| Formula | Space group | Case | Method | Remark | Result |
|---|---|---|---|---|---|
| orthorhombic TiWPtAl₃ | Amm2, orthorhombic | -2% uniaxial strain parallel to [010] | r²SCAN+SOC | - | DOS within ~0.2 eV of EF 0.289 states/eV per atom; E_strain 2.495 meV per atom; longitudinal stress in uniaxial tension (+) or compression (−) -2.772 GPa |
| orthorhombic Ga₂B₃As₃Sb₂ | Imm2, orthorhombic | under 16 GPa pressure | HSE12s | - | DOS within ~0.2 eV of EF 0.127 states/eV per atom |
| monoclinic Bi₄SeS₃Te₂ | Pm, monoclinic | - | HSE06+D3(BJ) | doubtful | hole effective mass mh* harmonically averaged over directions 0.270 m₀ |
| rhombohedral Au₂CuPd₂Sn | R3m, rhombohedral | in the Au₂CuIn₂Sn lattice | r²SCAN | doubtful: a control may not isolate what it is meant to, or may not be quite as described | DOS within ~0.2 eV of EF 0.424 states/eV per atom |
| hexagonal CuCNSe | P6₃mc, hexagonal | - | GGA-PBEsol | - | hole effective mass mh* harmonically averaged over directions 0.515 m₀; polycrystalline shear modulus in the Voigt-Reuss-Hill approximation 14.84 GPa; Hill Young's modulus EH 40.33 GPa; elastic stiffness c11 52.56 GPa; elastic stiffness c12 31.91 GPa |
| tetragonal LuRh₂PtB | P4/mmm, tetragonal | - | HSE | - | DOS within ~0.2 eV of EF 0.039 states/eV per atom |
| tetragonal Ti₃Mn₂Pd | P4/mmm, tetragonal | - | r²SCAN | - | formation enthalpy -0.3 eV/atom |
| HfIrCoAl | F-43m | - | HSE | - | elastic stiffness c44 118.8 GPa; maximum spin magnetic moment on a single atom 1.589 μB; ν_VRH 0.281; vL (polycrystal) 5.011 km s⁻¹; isotropic aggregate VS 2.763 km s⁻¹; Debye temperature derived from elastic moduli 371.8 K |
| monoclinic Ga₄TeSeS₂ | Cm, monoclinic | (100) plane strained biaxially by +2% | HSE06+D3(BJ) | without LO-TO splitting | maximum zone-center phonon frequency (no LO-TO splitting) 342 cm-1 |
| trigonal Zn₂SCl₂ | P3̄m1, trigonal | - | HSE06+D3 | - | lowest q = 0 optical phonon frequency ν_opt (minus sign if imaginary) 72.12 cm-1 |
| Al2Se2S | Cm | - | HSE06+D3(BJ) | - | formation enthalpy -1.1 eV/atom |
| cubic Pd₂AgAs | Fm3̄m, cubic | - | HSE | - | DOS within ~0.2 eV of EF 0.311 states/eV per atom; Fermi velocity averaged over the Fermi surface 8.711 10⁵ m/s |